Sc₄InN₅ [C2/m], neutral V_Sc center (site 2 of 2), pure-element reservoirs, 30-atom supercell; DFT (PBE) (remark: doubtful: it includes the strain energy of another functional's geometry); energy of formation 9.1 eV
Sn₃SiO₈ [Cmmm], neutral Oᵢ center, calculated in a cell of 24 atoms; DFT (PBE); calculated max. energy gap near EF 0.735 eV; calculated energy of the lowest unoccupied state relative to the highest occupied state 0.735 eV
Mg (magnesium), film with its surfaces parallel to the (101̄1) planes, around 11 angstroms thick, outermost magnesium swapped out for cadmium; PBE+D3(BJ); WF 3.8 eV
3C-silicon carbide(110) surface, H-passivated thin film, t = 6.2 Å; DFT (PBEsol); E_vac − E_CBM 2.8 eV
Sn4PbS3Te2 [R3m], (11-20) surface, 6.5 Å film; DFT (PBE); ⟨dNN⟩ 2.697 Å; geometric slab thickness excluding atomic radii 4.481 Å; shortest interatomic distance d_min 2.425 Å
CaCl2-type titanium dioxide, ε_biaxial = -1.5%, strain plane (100); HSE06 hybrid DFT; calculated max. energy gap near EF 3.355 eV; calculated energy of the lowest unoccupied state relative to the highest occupied state 3.355 eV [expt.: unstrained TiO2 (phase not stated): band gap 3.0 eV (bulk)]
CrGeTe₂(101̄0) surface [P3̄m1], thickness t = 3.6 Å; DFT (PBE); γ_surf 0.4 J/m^2
SiO₂ (silica) [C222₁], (110) facet, thickness t = 4.3 Å; DFT (PBEsol); γ_surf 0.6 J/m^2 [expt.: SiO2 (phase not stated): mean surface energy 0.287 J/m² (surface free energy in vacuo)]
Pd2Si [Fm-3m], Au substituting for Pd, 1 in 16; AM05 (remark: doubtful: the average over energy may be far from the value at the Fermi level itself, and can even change the other way); density of states N(E) averaged over approximately EF ± 0.4 eV 0.475 states/eV per atom
TiVC₂(110) surface [P4/mmm], thickness t = 8.4 Å; DFT (PBE); WF 4.1 eV
InAlSb₂(112̄0) surface [R3m], thickness t = 4.5 Å; DFT (PBE); γ_surf 0.4 J/m^2
WZr₂MoSe₈ [Pmm2]; r2SCAN meta-GGA; density of states N(E) averaged over approximately EF ± 0.4 eV 0.487 states/eV per atom
InGa₂PAs₂ [P3m1], Si_Ga center (next to 1 As and 3 P), 1-in-8 replacement; DFT (PBE); calculated energy of the lowest unoccupied state relative to the highest occupied state 0.000 eV
CsMnSb [P4/nmm], Sn_Sb center, 1-in-8 replacement; DFT-LDA (remark: doubtful); total spin moment ms of the cell 0.007 μ_B; largest local magnetic moment (spin contribution) 3.541 μ_B
Ti2GeSi3 [C2], (100) surface, 6.4 Å film; r2SCAN meta-GGA; density of states N(E) averaged over approximately EF ± 0.2 eV 0.577 states/eV per atom
Li₂PtH₄ [I4/mmm], In_Pt center, 1-in-4 replacement; PET-OMAD-S+D3(BJ) (machine-learned potential); substitution energy 3.0 eV